Simulation summary

r2SCAN+rVV10 run on tetragonal BiKSr (space group P4/nmm) finished: E_f = -0.8 eV per atom
r2SCAN run on HfNiGa (space group P-62m) finished: magnetization M = 0.0 μ_B/atom
r2SCAN run on B2 RhY finished: computed electronic band gap = 0.0 eV
PBE run on trigonal F6KNaTh (space group P-3) finished: E_f = -3.6 eV per atom
r2SCANh run on rhombohedral Lu3O7Ta (space group R3m) finished: average volume per atom = 16 A^3/atom
HSE06+D3 run on AlO(OH) (space group Pmn21) finished: computed minimum direct band gap = 8.17 eV, ρ = 3.62 g/cm^3, energy relative to the most stable decomposition products = 23 meV/atom [experiment: density = 3.533 g/cm³ (δ)]
r2SCAN+U run on tetragonal Br5K2Mn (space group P4/mmm) finished: average volume per atom = 34 A^3/atom
PBE run on orthorhombic BiSe3Ta (space group Pma2) finished: E_f = -0.6 eV per atom
r2SCAN+U run on monoclinic FeO7V2 (space group C2/c) finished: magnetization M = 0.0 μ_B/atom
r2SCAN run on tetragonal Ni2Si2U (space group I4/mmm) finished: K_0 = 147 GPa
G0W0 from r2SCAN run on cubic MgMoO4 (space group F-43m) finished: computed minimum direct gap minus fundamental gap from G0W0, excluding exciton binding = 0.15 eV
r2SCAN run on orthorhombic AgBiCa2S4 (space group Cmmm) finished: E_f = -1.4 eV per atom
r2SCAN+rVV10 run on orthorhombic HgRb2Te2 (space group Ibam) finished: E_f = -0.8 eV per atom
HSE06 run on triclinic AuO6SeY (space group P-1) finished: computed minimum direct band gap = 3.44 eV
r2SCAN+rVV10 run on tetragonal BaGeN2 (space group I-42d) finished: E_f = -0.7 eV per atom
r2SCAN+rVV10 run on GdSb2 (space group Cmce) finished: shear modulus μ = 34 GPa, elastic modulus = 87 GPa